rhombohedral Ge3PdTe4Y8 in R-3m, no. 166; r2SCAN+rVV10; ⟨V_Bader⟩(Y) 16.6 Å³; ⟨V_Bader⟩(Pd) 34.0 Å³; ⟨V_Bader⟩(Ge) 35.5 Å³; ⟨V_Bader⟩(Te) 40.5 Å³
Pb3Si2O7 in R-3c; DFT-r2SCAN; ⟨V_Bader⟩(Pb) 25.5 Å³; ⟨V_Bader⟩(Si) 2.8 Å³; ⟨V_Bader⟩(O) 15.7 Å³
monoclinic Cl3HSr in P21/c, no. 14; DFT-r2SCAN; ⟨V_Bader⟩(Sr) 18.8 Å³; ⟨V_Bader⟩(H) 3.1 Å³; ⟨V_Bader⟩(Cl) 31.6 Å³
orthorhombic C2H8N2S2Zn2 in Pbca, no. 61; r2SCAN+rVV10; ⟨V_Bader⟩(N) 13.0 Å³; ⟨V_Bader⟩(H) 5.3 Å³; ⟨V_Bader⟩(Zn) 12.7 Å³; ⟨V_Bader⟩(C) 7.7 Å³; ⟨V_Bader⟩(S) 28.4 Å³
rhombohedral CaLa4Mg2 in R-3m, no. 166; DFT-r2SCAN; ⟨V_Bader⟩(Ca) 19.0 Å³; ⟨V_Bader⟩(La) 36.4 Å³; ⟨V_Bader⟩(Mg) 39.3 Å³
Ca2Mg3Au2Ga in Cm; DFT-r2SCAN; ⟨V_Bader⟩(Ca) 15.4 Å³; ⟨V_Bader⟩(Mg) 12.4 Å³; ⟨V_Bader⟩(Au) 42.7 Å³; ⟨V_Bader⟩(Ga) 28.1 Å³
RbNaMg2P2 in P4mm; r2SCAN+rVV10; ⟨V_Bader⟩(Rb) 29.9 Å³; ⟨V_Bader⟩(Na) 12.1 Å³; ⟨V_Bader⟩(Mg) 6.4 Å³; ⟨V_Bader⟩(P) 46.7 Å³
rhombohedral SeY2Zn in R-3m, no. 166; DFT-r2SCAN; ⟨V_Bader⟩(Y) 17.1 Å³; ⟨V_Bader⟩(Zn) 33.3 Å³; ⟨V_Bader⟩(Se) 30.9 Å³
monoclinic Cs2PaPuS4 in P2/m, no. 10; r2SCAN+rVV10; ⟨V_Bader⟩(Cs) 35.5 Å³; ⟨V_Bader⟩(Pa) 20.9 Å³; ⟨V_Bader⟩(Pu) 21.8 Å³; ⟨V_Bader⟩(S) 30.6 Å³
cubic MgNbNi2 in Fm-3m, no. 225; DFT-r2SCAN; ⟨V_Bader⟩(Mg) 5.1 Å³; ⟨V_Bader⟩(Nb) 15.4 Å³; ⟨V_Bader⟩(Ni) 17.5 Å³
monoclinic AsCsS in C2/m, no. 12; r2SCAN+rVV10; ⟨V_Bader⟩(Cs) 36.7 Å³; ⟨V_Bader⟩(As) 28.1 Å³; ⟨V_Bader⟩(S) 32.5 Å³
orthorhombic F5Pb2Rb in Immm, no. 71; DFT-r2SCAN; ⟨V_Bader⟩(Rb) 26.1 Å³; ⟨V_Bader⟩(Pb) 21.2 Å³; ⟨V_Bader⟩(F) 16.2 Å³
tetragonal Ba5GaSi2 in I4/mcm, no. 140; DFT-r2SCAN; ⟨V_Bader⟩(Ba) 35.3 Å³; ⟨V_Bader⟩(Ga) 58.0 Å³; ⟨V_Bader⟩(Si) 39.4 Å³
cubic Rh4Sb12Sr in Im-3, no. 204; DFT-r2SCAN; ⟨V_Bader⟩(Sr) 19.8 Å³; ⟨V_Bader⟩(Rh) 19.7 Å³; ⟨V_Bader⟩(Sb) 26.4 Å³
tetragonal Ba2MgSb4Zn in I-4m2, no. 119; r2SCAN+rVV10; ⟨V_Bader⟩(Ba) 28.6 Å³; ⟨V_Bader⟩(Mg) 6.8 Å³; ⟨V_Bader⟩(Zn) 19.1 Å³; ⟨V_Bader⟩(Sb) 40.9 Å³
cubic Ba6O8Po in Fm-3m, no. 225; DFT-r2SCAN; ⟨V_Bader⟩(Ba) 25.8 Å³; ⟨V_Bader⟩(Po) 16.5 Å³; ⟨V_Bader⟩(O) 18.0 Å³